First-principles data

Compound	Symmetry	Method	Result
Au7Ag2Ge2	Immm, orthorhombic	r2SCAN	asymmetry parameter of the electric field gradient at Ge 0.25
Mo3Rh2Ir3	Immm	r2SCAN	asymmetry parameter of the electric field gradient at Rh 0.02